Computed values

We ran r2SCAN on Mg7Zn3O10 in Pmmm and found that its net spin moment is 0.0 μB/atom.
When trigonal HfSe6Th2 in P-31m is calculated with r²SCAN+rVV10, the net spin moment is 0.0 μB/atom.
We ran r2SCAN on monoclinic La4N39Ti26 in C2/m and found that its net spin moment is 0.0 μB/atom.
When rhombohedral Ag2O6SiTe in R3 is calculated with r²SCAN+rVV10, the net spin moment is 0.0 μB/atom.
When rhombohedral AsLiO6Te in R3 is calculated with r2SCAN, the net spin moment is 0.0 μB/atom.
We ran r²SCAN+rVV10 on hexagonal Al2Co2Te5 in P63/mmc (remark: the magnetic order is undecided) and found that its net spin moment is 0.3 μB/atom.
When NaSr6O6F in R-3 is calculated with r2SCAN, the net spin moment is 0.0 μB/atom.
When orthorhombic CuHfInSe3 in Cmcm is calculated with r2SCAN, the net spin moment is 0.0 μB/atom.
When tetragonal FeNi3 in I4/mmm is calculated with r2SCAN, the net spin moment is 1.3 μB/atom. Measurements on Fe0.25Ni0.75 (Pm-3m) find a saturation moment per atom of 1.22 μB (single crystal, 300 K, atomically ordered, volume magnetization).
We ran r2SCAN on cubic Li2PdSn in F-43m and found that its net spin moment is 0.0 μB/atom.
When MoONH in P3m1 is calculated with r²SCAN+rVV10, the net spin moment is 0.0 μB/atom.
When orthorhombic HInO2 in Pmn21 is calculated with HSE06, the net spin moment is 0.0 μB/atom.
We ran r2SCAN on In2(CO3)3 in R32 and found that its net spin moment is 0.0 μB/atom.
When orthorhombic CaNa2O6SnSr2 in Fddd is calculated with r2SCAN, the net spin moment is 0.0 μB/atom.
We ran r²SCAN+rVV10 on tetragonal Al4CoCs2Si2 in I4/mmm and found that its net spin moment is 0.0 μB/atom.
When orthorhombic BeI4Pd in Ibam is calculated with r2SCAN, the net spin moment is 0.0 μB/atom.
When hexagonal C5TaTi2W2 in P63/mmc is calculated with r2SCAN, the net spin moment is 0.0 μB/atom.
When monoclinic Al3F11 in C2/m is calculated with r2SCAN, the net spin moment is 0.0 μB/atom.
We ran r2SCAN on Rh5Ge3 in P63/mcm and found that its net spin moment is 0.0 μB/atom.
We ran r2SCAN on orthorhombic Bi2Ti in Fddd and found that its net spin moment is 0.0 μB/atom.
When orthorhombic NiRhSb2 in Pnnm is calculated with r2SCAN, the net spin moment is 0.0 μB/atom.
We ran r²SCANh on Mn2Sc3AlO8 in P4332 and found that its net spin moment is 0.0 μB/atom.
When cubic InMg3Te4 in Pm-3m is calculated with r2SCAN, the net spin moment is 0.0 μB/atom.
We ran PBEsol on trigonal C54Nb27PaV26 in P-3m1 and found that its net spin moment is 0.0 μB/atom.
We ran HSE06+D3 on tetragonal CdLiNaSiTe4 in I-4 and found that its net spin moment is 0.0 μB/atom.
When Hf7Pd35Te12 in Cmmm is calculated with r2SCAN, the net spin moment is 0.0 μB/atom.
We ran r²SCAN+rVV10 on orthorhombic Cs7SbTe2 in Cmc21 and found that its net spin moment is 0.0 μB/atom.
When cubic Al5Co24 in I-43m is calculated with r2SCAN, the net spin moment is 1.4 μB/atom.
We ran r2SCAN on Be3GePN5 in P-4 and found that its net spin moment is 0.0 μB/atom.
When hexagonal Ga2Mo6N9 in P-62m is calculated with r2SCAN, the net spin moment is 0.0 μB/atom.
We ran r2SCAN on tetragonal AsSi3Ti2 in I-4m2 and found that its net spin moment is 0.0 μB/atom.
We ran r2SCAN on monoclinic ordered Zr0.5Ti0.5O2 in P2/c and found that its net spin moment is 0.0 μB/atom.